First-principles data

crystal; symmetry; case; theory; remark; result
isolated slab with 8 metal-atom layers built from bulk P21/c HfO2 in the (011) orientation; -; surface oxygen replaced by fluorine (2 F per O), 2 O exchanged per side per 37 Å²; r2SCAN+rVV10; not checked against measurements; "relative change in interlayer spacing from the bulk value for cation layers 1 and 2 (layer 1 at the surface, mean of the two faces) 2.8 %; relative change in interlayer spacing from the bulk value for cation layers 2 and 3 (layer 1 at the surface, mean of the two faces) -1.1 %; relative change in interlayer spacing from the bulk value for cation layers 3 and 4 (layer 1 at the surface, mean of the two faces) 2.0 %; relative change in interlayer spacing from the bulk value for cation layers 4 and 5 (layer 1 at the surface, mean of the two faces) -0.4 %"
β-Si3N4; P63/m; C on Si's site next to interstitial H, charge 0, spin 1/2, about Cs symmetry, nucleus: C with 3 N at 1.44 to 1.47 Å, part of the defect and with the most spin; HSE06; this charge is never the stable one; "¹³C hyperfine A-tensor eigenvalue closest to zero 173 MHz; intermediate-magnitude principal value of the ¹³C hyperfine tensor 175 MHz; principal ¹³C hyperfine coupling constant of largest magnitude 386 MHz; core-polarization contribution to the ¹³C isotropic hyperfine coupling constant -81.6 MHz"
SiBr2Cl2 adsorbed on Si-terminated TaSi2(10-12); -; -; rev-vdW-DF2; -; "intra-adsorbate Cl–Si bond length 2.04 angstrom; intra-adsorbate Si–Br bond length 2.21 angstrom"
Y3Al5O12 garnet; -; Ga_Y; r2SCAN with HSE06 band edges + a polaron self-interaction correction; the host's gap may be too narrow; "(+/0) defect level above the top of the valence band 1.39 eV; (+/0) defect level below the bottom of the conduction band 4.87 eV"
gas-phase dissociation Ti(NMe2)(OH)3⁺ → Ti(OH)3⁺ + NMe2; -; -; ωB97M-V//ωB97X-D3(BJ); not checked against measurements; dissociation energy at 0 K 2.83 eV
4H-SiC; -; Ca_Si, 4H polytype, quasi-cubic Si site, q = +1, spin moment 3 μB; PBEsol (partly with r2SCAN force constants) + T-matrix; "not checked against measurements; the defect's scattering is probably a little low; a weak resonance can come from the cell's size; leaves out scattering by the defect's spin or reorientation; from a small supercell, whose images affect the defect strongly"; frequency of resonant phonon scattering 3.9 THz
α-quartz SiO2; P3221; B on Si's site next to interstitial H, charge 0, C1 symmetry, local vibrational mode: the 7th highest of 7, in a phonon gap; r2SCAN; may lie within the host's longitudinal optical band; "fraction of the mode's kinetic energy on a nearby Si atom (larger contribution of 2 such atoms) 0.26; mode kinetic energy fraction on O at 1.37 Å from the defect B atom (higher value of 2 such neighbors) 0.21; fraction of the mode's kinetic energy localized on the defect's B atom 0.17; modal KE fraction (nearby Si, lower value of 2) 0.12; kinetic energy distribution (KED) fraction for the more weakly contributing of 2 O atoms located 1.37 Å from the defect B 0.10; mode kinetic energy fraction on O at 0.97 Å from the defect's H 0.02"
gas-phase reaction VBr4 + NH3 → VBr3(NH2) + HBr; -; -; transition-state theory on ωB97M-V; "not checked against measurements; the barrier from the reactants' complex may be much higher"; "log10(k′/s⁻¹), with k′ the pseudo-first-order rate constant at 100 Pa co-reactant and 200 °C -5.0; log10(k′/s⁻¹), with k′ the pseudo-first-order rate constant at 100 Pa co-reactant and 300 °C -3.6; log10(k′/s⁻¹), with k′ the pseudo-first-order rate constant at 100 Pa co-reactant and 400 °C -2.6"
Co–Pb pair (neutral atoms, isolated); -; lowest-lying state found, classical elastic scattering, repulsive part of the interaction, vs. relative kinetic energy; scalar-relativistic MP2; "not checked against measurements; less sure, as one determinant describes the pair poorly; far from CCSD(T), as second order isn't enough"; "diffusion cross section at 100 eV 4.74 Å²; diffusion cross section at 300 eV 3.03 Å²"
one added water molecule (whole or as two hydroxyls) in amorphous In-Zn oxide (In:Zn = 1:2); -; mean over sites beside voids; HSE06 (relaxed in HSE06); "a learned potential made the glass; not checked against measurements, and a related check on crystals missed"; energy of two hydroxyls relative to the intact molecule -0.67 eV
O-vacancy defect near the interface of an amorphous SiO2 film on amorphous InGaZnO4; -; site in the amorphous InGaZnO4 film, 4.3 Å off interface 2, CN = 4 (Zn); HSE06; one site in one model; "net magnetic moment (spin only) in charge state +1 1 Bohr magnetons; shortest Zn–Zn internuclear distance across the vacancy with defect charge q = +1 2.93 angstrom; Hirshfeld spin population of the most spin-polarized atom, Zn, charge state +1 0.20 Bohr magnetons"
SiGe (F-43m) with Ga replacing 3.7% of the Ge atoms (8.7×10²⁰ cm⁻³); -; ordered alloy, periodically repeated neutral dopants, lattice constants fixed at the undoped r2SCAN values, no SOC; TASK on r2SCAN geometries; the same calculation in HSE06 missed its lab check; "theoretical energy gap change of the dopant-free host with an equal number of holes in a homogeneous neutralizing background 0.021 eV; hole optical mass in the jellium-doped pure host at equal carrier density 0.302 m_0; unscreened Drude plasma frequency of the pure host with equivalent jellium-compensated hole doping 1.99 eV"